Formula & Space group & Case & Method & Remark & Result \\
\hline
intergranular diffusion of O along the Σ9 (221)[1-10] symmetric tilt boundary in bcc W & - & - & RPBE & the same calculation in r2SCAN missed its lab check & Q = E_f + Em along [1-10] (E_f = 0 if no defect must form) 1.38 eV; Q = E_f + Em along [11-4] (E_f = 0 if no defect must form) 1.38 eV; activation energy in the easiest direction minus the bulk value 1.17 eV; Qgb − Qv + E_seg (minimum over directions, E_seg < 0 for segregation) -2.10 eV \\
clean Ni(111) single-crystal surface & - & ordered monolayer of the thiol C12H26S (R-SH → RS* + ½ H2, R = dodecyl), 4.81 molecules/nm², 1 per cell & BEEF-vdW on rev-vdW-DF2 geometries & not checked against measurements; uncertain by about 0.2 μB & m_spin(coated FM slab) − m_spin(uncoated FM slab) -0.3 μB per molecule \\
Si(001)-(2×1) surface terminated with hydrogen except at the reaction site & - & gain peak (mostly the antisymmetric Ge-H stretch of GeH3 bonded to Ge) in the infrared difference spectrum (after less before, reacting groups only, field normal to the surface, 20 cm-1 line width) of the step Ge2H6(g) → Ge2H5* + H* (at the two atoms of one dimer (bare Ge and bare Ge)), cell area 2.4 nm² & r²SCAN+rVV10 & not checked against measurements; the product may have lower forms & infrared intensity per cell of a single line as high as the gain peak 80 km/mol \\
chlorinated rutile TiO2(110), with 2.6 terminal Cl and 2.6 bridging Cl per nm² & - & surface Ti atom (bonded to 5 O, and to Br of the adsorbate; 2.4 Å below the adsorbate-free surface's top heavy atom) beside reacted HBr (split into Br (on Ti) and H (on O)), coverage 0.87 per nm² & PBEsol ΔSCF on r²SCAN+rVV10 geometries & its lab check passed, but had no case like this; its calibration, in a metal, may not carry over; other products may be lower; less sure, as electrons probably drifted into a level that the hole pulls down; less sure for a transition metal in a compound & BE(Ti 2p3/2) relative to E_vac of the surface prior to adsorption (single-line experimental calibration) 463.68 eV \\
reaction cyclo[CH(SiI2)CHCHCHCH]* → cyclo[CH(SiI)CHCHCHCH]* + I* on Si/Ti-terminated C54-TiSi2(131) (axes a < b < c) & - & - & optB88-vdW//rev-vdW-DF2 & the same calculation in rev-vdW-DF2 missed its lab check & activation energy from the adsorbed reactant 0.25 eV \\
SiH4* + Br* ⟶ SiH3* + HBr* over the Si-terminated tetragonal-phase MoSi2(112) slab precovered with 6.5 Br atoms per nm² & - & surface cell area 1.24 nm² & harmonic transition-state theory on RPBE//rev-vdW-DF2 & the surface itself rearranges; the layer rearranges into a higher form than its reference, and a lower one may exist; the layer has a lower arrangement that the search missed & log10 of the backward rate constant in site⁻¹ s⁻¹ at 300 °C and unit coverages -2.5 \\
the reaction Ir(acac)3* + O* → Ir(acac)2* + CH3C(O)2CHC(CH3)O* on Ir(100) & - & acac: acetylacetonate & RPBE//rev-vdW-DF2 & this method puts whole depositions too far uphill & reaction energy for separately adsorbed reactants and products -0.83 eV \\
zinc-blende GaAs & F-43m & Si on Ga's site next to a vacancy of As, in its lowest form at each charge & DFT (r2SCAN) & the pair may not be bound & trace of the relaxation volume tensor for q = +2, EF at the VBM 4.0 Å^3; ΔV_rel (q = +2, EF = EC) 39.4 Å^3; biaxial strain coefficient of the formation energy ((001) plane, tensile strain positive) in charge state +2, Fermi energy at the valence-band maximum -21 meV/%; strain derivative of the defect formation energy for uniaxial stress along [110] (tensile strain positive), charge state +2, EF at the VBM, minimum over defect orientations -13 meV/%; maximum strain derivative of the defect formation energy over orientations, uniaxial tension along [110], charge state +2, Fermi level at the VBM -7 meV/% \\
aqueous-phase reaction of H2O with SiF3-SiH2SiH3 (Si cluster model) that breaks the Si-Si bond & - & pure water, 3 explicit water molecules added, via the associative pathway & r²SCAN-D4/SMD//B3LYP-D4 & this method missed its lab check & free energy of the pre-reaction complex with respect to the isolated reactants at 25 °C 18.6 kJ/mol; ΔG‡(TS1) vs. separated reactants (Si–O formation + H transfer, 25 °C) 44.9 kJ/mol; ΔG(separated reactants → intermediate adduct) at 25 °C 1.4 kJ/mol; Gibbs free energy of TS2 (Si–Si cleavage with 3 H transfers) relative to the separated reactants at 25 °C 74.8 kJ/mol; ΔG(separated reactants → product complex) at 25 °C -89.9 kJ/mol \\
beta-Si3N4 & P63/m & interstitial O next to interstitial O, net spin 0 μB at charge 0 and 1 μB at charge -1, in a metastable form at charge -1 & hybrid DFT (HSE06) & a lower electronic state was found; such values missed their lab check & structural relaxation energy of the q = 0 state from the atomic positions of the q = -1 state 1.35 eV; S (q = 0, from the q = -1 geometry) 31; effective phonon energy at charge 0, 0/-1 configuration coordinate 39 meV; structural relaxation energy of the q = -1 state from the atomic positions of the q = 0 state 1.37 eV; S (q = -1, from the q = 0 geometry) 30; effective phonon energy at charge -1, 0/-1 configuration coordinate 40 meV \\
monoclinic HfO2 & P21/c & Nb on Hf's site next to interstitial H, charge -1, C1 symmetry & HSE06 at r²SCAN's lattice & - & H–Nb bond length at the defect 1.764 Å \\
SiO2-capped Si0.75Ge0.25(110) pseudomorphically strained to silicon & - & O atom (bonded to 1 B at 1.36 Å and 1 Si at 1.62 Å with an angle of 130°; bonded to the added B; 5.2 Å into the amorphous SiO2 from the interface) at a Si dangling bond (backed by three O) with B in place of the Si (charge 0; 4.1 Å into the amorphous SiO2 from the interface) in a stack & r²SCAN ΔSCF on HSE06 geometries & atoms' shifts narrowly missed their lab check; one small model of the interface & O 1s XPS peak shift toward higher binding energy from the average position inside the amorphous SiO2 before the defect is introduced 0.12 eV \\